DFT results

Q: What does PBEsol give for the point defect Pb_Ga in Pd₄Ga₃Ge (space group R3, rhombohedral) (1 in 12)?
A: The energy of substitution is 1.7 eV.

Task: estimate the PET-OMAD-S (machine-learned potential) result for the point defect Hg_Cd in Cd₂Zn₂SSe₃ (space group Amm2, orthorhombic) (1 in 8).
Answer: energy of substitution 0.8 eV

Task: estimate the PET-OMat-S (machine-learned potential) result for the point defect P_S in La₃Bi₂S (space group P3̄m1, trigonal) (1 in 4).
Answer: energy of substitution 0.9 eV

Q: What does HSE06 give for Fe substituting for Co in MgCo2P2 (space group I4/mmm) (1 in 10)?
A: The energy of substitution is 0.5 eV.

Q: What does r2SCAN give for the point defect Ga_Hg (site 1 of 2) in MgHg₃Se₄ (space group I4̄2m, tetragonal) (1 in 12)?
A: The energy of substitution is -0.4 eV.

Task: estimate the LDA result for the point defect S_Se in a sheet of Si₂Se (1 in 16) (remark: doubtful: it includes the strain energy of another functional's geometry).
Answer: energy of substitution -0.4 eV

Task: estimate the r2SCAN+SOC result for the point defect Pt_Pd (4-fold site) in Co₃Pd₂CuSe₈ (space group R3m, rhombohedral) (1 in 4) (remark: doubtful: it includes the strain energy of another functional's geometry).
Answer: energy of substitution 0.3 eV

Q: What does PBEsol give for the point defect Au_Ru in Sc₂RuAgC (space group P4/mmm, tetragonal) (1 in 6)?
A: The energy of substitution is 0.4 eV.

Q: What does SevenNet-l3i5 (machine-learned potential) give for the point defect Pb_Al (site 3 of 3) in Au₈Al₃ (space group R3̄c, rhombohedral) (1 in 12)?
A: The energy of substitution is 1.2 eV.

Q: What does OFR2 give for the point defect Ru_Ni (site 1 of 3) in Pt₅Ni₃Si₈ (space group Pm, monoclinic) (1 in 6) (remark: doubtful: it includes the strain energy of another functional's geometry)?
A: The energy of substitution is -0.5 eV.

Task: estimate the PBEsol result for the point defect Zn_Al in cubic TiAl₃ (1 in 24).
Answer: energy of substitution -0.1 eV

Q: What does PBEsol give for the point defect Ir_Sr in SrSnO₃ (space group Imma, orthorhombic) (1 in 8)?
A: The energy of substitution is 10.7 eV.

Task: estimate the r2SCAN+SOC result for the point defect I_S (site 1 of 2) in Y₄CS₃ (space group I4/mmm, tetragonal) (1 in 12).
Answer: energy of substitution 3.7 eV

Q: What does r2SCAN give for Au substituting for In (site 2 of 2) in γ-InSe (space group R3m) (1 in 14) (remark: doubtful: it includes the strain energy of another functional's geometry)?
A: The energy of substitution is 2.1 eV.

Q: What does r2SCAN give for Ni substituting for Fe in WFeCo2 (space group P4/mmm) (1 in 8) (remark: doubtful: the cells may be in different spin or electronic states, so their differences needn't come from the stated change)?
A: The energy of substitution is -0.5 eV.

Task: estimate the HSE06 result for Ni substituting for Cu (site 2 of 4) in Cu10Sn3 (space group P63/m) (1 in 20) (remark: doubtful).
Answer: energy of substitution 0.0 eV

Q: What does HSE06 give for the point defect Ru_Rh in Hf₂Ti₃Rh (space group R3̄m, rhombohedral) (1 in 4)?
A: The energy of substitution is 0.5 eV.

Task: estimate the r2SCAN result for the point defect Pb_Tl in a sheet of CaTlI₃ (1 in 6).
Answer: energy of substitution 1.4 eV

Task: estimate the PBEsol result for the point defect W_Cr in CrMn₂Ni (space group P4/mmm, tetragonal) (1 in 8) (remark: doubtful).
Answer: energy of substitution 0.3 eV

Q: What does vdW-DF give for the point defect S_O (site 1 of 2) in MgAl₂TiO₆ (space group R3, rhombohedral) (1 in 24) (remark: doubtful: it includes the strain energy of another functional's geometry)?
A: The energy of substitution is 5.1 eV.

Q: What does N12 give for the point defect Ge_Sb (site 3 of 4) in Na₃InSb₂ (space group P2₁/c, monoclinic) (1 in 16)?
A: The energy of substitution is 1.1 eV.

Q: What does TM give for Pt substituting for Ru in MgRuFeP2 (space group I-4m2) (1 in 5) (remark: doubtful: it includes the strain energy of another functional's geometry)?
A: The energy of substitution is 0.4 eV.

Task: estimate the r2SCAN+rVV10 result for P substituting for N in Ti4InBiN2 (space group P-6m2) (1 in 8).
Answer: energy of substitution 2.0 eV

Q: What does PBEsol give for the point defect Sr_Mg (2-fold site) in MgB₇ (space group C2/m, monoclinic) (1 in 8)?
A: The energy of substitution is -1.0 eV.